Within r2SCAN+rVV10, the (110) surface plane of monoclinic In2Ti2O7 [C2/m, #12] (remark: about 0.6 eV less on a face of like energy) is found to have a semi-local DFT electron affinity (EA) of 4.01 eV and a semilocal ionisation potential IP = E_vac − E_V of 7.81 eV.
The (001) surface plane of triclinic LiC5O4NH8 [P1, #1] was studied in r2SCAN+rVV10 (remark: from the mean of two unlike faces), where its semi-local DFT electron affinity (EA) equals 0.64 eV and its semilocal ionisation potential IP = E_vac − E_V equals 6.14 eV.
The (210) surface plane of orthorhombic Cd2SiO4 [Pnma, #62] was studied in r2SCAN+rVV10, where its semi-local DFT electron affinity (EA) equals 4.70 eV and its semilocal ionisation potential IP = E_vac − E_V equals 6.96 eV.
Within r2SCAN+rVV10, the (10-10) surface plane of hexagonal K3P [P6_3/mmc, #194] is found to have a semi-local DFT electron affinity (EA) of 1.36 eV and a semilocal ionisation potential IP = E_vac − E_V of 2.02 eV.
Within r²SCAN, the (110) surface of Sm3GaO6 [Cmc21] (remark: 4f levels left out) is found to have a semi-local DFT electron affinity (EA) of 1.06 eV and a semilocal ionisation potential IP = E_vac − E_V of 5.40 eV.
Within r2SCAN+rVV10, the (01-12) surface plane of trigonal Ba3MgTa2O9 [P-3m1, #164] is found to have a semi-local DFT electron affinity (EA) of 1.93 eV and a semilocal ionisation potential IP = E_vac − E_V of 5.81 eV.
The (110) surface plane of tetragonal MgGa2SnN4 [I-42m, #121] was studied in r2SCAN+rVV10 (remark: from the mean of two faces 1.2 eV apart), where its semi-local DFT electron affinity (EA) equals 4.18 eV and its semilocal ionisation potential IP = E_vac − E_V equals 5.82 eV.
Within r2SCAN+rVV10, the (11-20) surface plane of rhombohedral CdGaPS [R3m, #160] is found to have a semi-local DFT electron affinity (EA) of 3.91 eV and a semilocal ionisation potential IP = E_vac − E_V of 5.75 eV.
Within r2SCAN+rVV10, the (010) surface plane of monoclinic MgZn2Te3 [Cc, #9] is found to have a semi-local DFT electron affinity (EA) of 3.58 eV and a semilocal ionisation potential IP = E_vac − E_V of 5.68 eV.
The (010) surface plane of monoclinic Mg2ZnTe3 [Cc, #9] was studied in r²SCAN, where its semi-local DFT electron affinity (EA) equals 3.37 eV and its semilocal ionisation potential IP = E_vac − E_V equals 5.94 eV.
Within r²SCAN, the (001) surface plane of triclinic Ag2Te4O11 [P-1, #2] is found to have a semi-local DFT electron affinity (EA) of 4.00 eV and a semilocal ionisation potential IP = E_vac − E_V of 5.97 eV.
Within r2SCAN+rVV10, the (130) surface of PbSbO2Cl [Cmcm] (remark: about 0.9 eV more on a face of like energy) is found to have a semi-local DFT electron affinity (EA) of 3.37 eV and a semilocal ionisation potential IP = E_vac − E_V of 5.66 eV.